Calculated properties

Calculations on As substituting for N in MoN2 (P-6m2) (1 in 36) with DSH yield a calculated max. energy gap near E_F of 1.134 eV and a calculated energy separation between the highest filled and lowest empty states of 1.134 eV.
Calculations on the (001) surface of Pd8AgZn2 (Immm) (11.9 Å film) with optB88-vdW (remark: doubtful: it includes the strain energy of another functional's geometry) yield a surface energy of 1.62 J/m2.
Calculations on Al substituting for Co in FeCo2F6 (P-31m) (1 in 6) with PBEsol yield a lattice parameter along the a axis of 4.956 angstrom, a lattice parameter c of 4.755 angstrom, a mean distance between the dopant and its 6 nearest neighbours of 1.830 angstrom and a volume change per atom of 1.002 %.
Calculations on MgZn4S4Te (R3m, rhombohedral) with OFR2 (remark: doubtful: it includes the strain energy of another functional's geometry) yield a heat of formation of -0.89 eV atom⁻¹.
Calculations on a neutral aluminum vacancy defect (VAl) (site 2 of 3) in La2Cu3ZnAl4 (P-4m2, tetragonal) (supercell of 30 atoms) with HISS yield a density of electronic states g(E) within roughly 0.4 eV on either side of the Fermi level of 0.451 states/eV per atom.
With SG4, we obtain for the (001) Ba3SiO surface (Pnma, orthorhombic) (3.7 Å thick layer) a conduction band minimum below the vacuum level of 1.84 eV.
Calculations on the (001) surface of Mg2Pd2Ga3 (C2/m) (12.4 Å film) with HSE06 (remark: doubtful: it includes the strain energy of another functional's geometry) yield a surface energy of 1.34 J/m2.
With HSE06, we obtain for Sn7Ge2Si7 (P2, monoclinic) a density of electronic states g(E) within roughly 0.4 eV on either side of the Fermi level of 0.014 states/eV per atom.
Calculations on a neutral lead antisite on the tin site (PbSn) (site 1 of 2) in PbSn3Se4 (Cmmm, orthorhombic) (32-site supercell, all Δμ = 0 relative to the elemental phases) with SevenNet-l3i5 (machine-learned potential) yield a formation energy E_f of -0.26 eV.
With HSE06, we obtain for a (100) slab of CaZn2GaSi (approximately 8 Å thick, indexed in the unit cell of the ordered structure) a WF of 4.01 eV.
Calculations on the (11-20) Mg2Cd2S3Te surface (P3m1, trigonal) (6.3 Å thick layer) with PBEsol yield a calculated lowest direct band-gap energy E_dir of 2.062 eV.
With r2SCAN+rVV10+SOC, we obtain for a neutral hafnium antisite on the magnesium site (HfMg) in MgSc2Hf (P4/mmm, tetragonal) (48-site supercell, all Δμ = 0 relative to the elemental phases) (remark: doubtful: it includes the strain energy of another functional's geometry) a formation energy E_f of 1.37 eV.
Calculations on HfZrSn (P-62m, hexagonal) with r2SCAN yield a cell volume per atom of 22.6 Å3/atom.
With HSE06, we obtain for germanium substituting for silicon (GeSi) (4-fold site) in Co3Si7 (Im-3m, cubic) (on 1 of 28 sublattice sites) a substitution energy of 0.41 eV.
With r2SCAN, we obtain for the (11-20) Ce2N2Se surface (P-3m1, trigonal) (7.8 Å thick layer) a conduction band minimum below the vacuum level of 3.15 eV.
With SOGGA, we obtain for neutral interstitial hydrogen (H(i)) in Ta6W5Ru (Immm, orthorhombic) (24-site supercell, all Δμ = 0 relative to the elemental phases) (remark: doubtful: it includes the strain energy of another functional's geometry) a formation energy E_f of -0.09 eV.
As measured, undoped PtS2 (P-3m1) has a band gap of 0.95 eV (layer-type structure). With HSE06, we obtain for Fe substituting for Pt in 1T-PtS2 (P-3m1) (1 in 9) (remark: doubtful: the moment doesn't fit the electron count, so bands are partly filled on this k-mesh) a calculated max. energy gap near E_F of 0.711 eV, a calculated energy separation between the highest filled and lowest empty states of 0.000 eV, a M_tot per cell of 1 μB and a maximum site-projected spin moment of 1.197 μB.
With PBEsol, we obtain for FeNi7 (I4/mmm, tetragonal) a lattice parameter along the a axis of 3.478 angstrom and a lattice parameter c of 13.87 angstrom.
With r2SCAN, we obtain for a neutral rubidium vacancy defect (VRb) in Rb2CuF5 (P4/mmm, tetragonal) (supercell of 32 atoms) an average outward displacement of the defect's nearest neighbors of 0.087 angstrom and a maximum displacement of a host atom from its unrelaxed position of 0.117 angstrom.
With WC, we obtain for a (110) slab of AuZn2Ga (around 7 Å in thickness) a calculated band-gap energy of 0.00 eV.
With r2SCAN+rVV10, we obtain for cadmium substituting for zinc (CdZn) in ZnMn3O7 (R-3, rhombohedral) (on 1 of 4 sublattice sites) (remark: not the ground state) a M_tot per cell of 36 μB and a maximum site-projected spin moment of 2.647 μB.
With LDA, we obtain for the (100) CdSn4Te5 surface (I4, tetragonal) (9.8 Å thick layer) an ionization potential of 4.39 eV.
Calculations on Se substituting for O (site 3 of 4) in SnGe3O8 (P2/m) (1 in 32) with r2SCAN yield a substitution energy of 6.26 eV.
With r2SCAN+rVV10, we obtain for Hf4Zr2C3O2 (C2, monoclinic) (remark: doubtful: it includes the strain energy of another functional's geometry) a heat of formation of -1.72 eV atom⁻¹.